AsSe2 (space group C2/m) by HSE06+D3 → computed minimum vertical band gap 1.661 eV
monoclinic AgIBr<sub>2</sub> (space group C2/m), (100) facet, 7.4 Å thick film by sX-LDA → computed minimum vertical band gap 1.462 eV
tetragonal CdHg<sub>2</sub>S<sub>3</sub> (space group I-4m2), (100) facet, 4.1 Å thick film by HSE06 hybrid DFT → computed minimum vertical band gap 2.277 eV
rhombohedral Li<sub>4</sub>ZnN<sub>2</sub> (space group R-3m), (11-20) facet, 7.2 Å thick film by HSEsol → computed minimum vertical band gap 2.286 eV
rhombohedral KTlCl<sub>2</sub> (space group R3m), (11-20) facet, 8.7 Å thick film by HSE06 hybrid DFT → computed minimum vertical band gap 4.865 eV
beta-PbO<sub>2</sub>, (110) facet, 10.6 Å thick film by HSE06 hybrid DFT → computed minimum vertical band gap 0.897 eV
rhombohedral Ca<sub>2</sub>NH (space group R-3m), (11-20) facet, 7.1 Å thick film by r2SCAN meta-GGA → computed minimum vertical band gap 1.579 eV
monoclinic SbAlTe<sub>3</sub> (space group P2<sub>1</sub>/m), (010) facet, 6.1 Å thick film by HSE12s → computed minimum vertical band gap 1.406 eV
monoclinic ScIn<sub>3</sub>S<sub>6</sub> (space group P2<sub>1</sub>/m) by HSE06 hybrid DFT → computed minimum vertical band gap 2.349 eV
monoclinic CuCdAlS<sub>3</sub> (space group Cm), (010) facet, 3.8 Å thick film by vdW-DF2 → computed minimum vertical band gap 1.965 eV
trigonal TlScGeBr6 (space group P312) by HSE06 hybrid DFT → computed minimum vertical band gap 3.843 eV, hole eff. mass (directional harmonic avg.) 2.883 mₑ
monoclinic Mo<sub>2</sub>SSe<sub>2</sub>Te (space group Cm), 2D slab, 1-layer slab by HSE06+D3 → computed minimum vertical band gap 1.917 eV
Pb3Sn2Se2Te3 (space group C2/m), (100) surface, 19.1 Å film by SCAN+rVV10 → computed minimum vertical band gap 0.276 eV
HgZnTe2 (space group Pna21), (010) surface, 8.9 Å film by DFT (PBEsol) → computed minimum vertical band gap 1.388 eV
monoclinic RbNaMgO<sub>2</sub> (space group C2/c), (001) facet, 6.9 Å thick film by HSE06 hybrid DFT → computed minimum vertical band gap 2.793 eV
rhombohedral AgAsO<sub>3</sub> (space group R-3), (10-11) facet, 12.4 Å thick film by HSE06 hybrid DFT → computed minimum vertical band gap 2.510 eV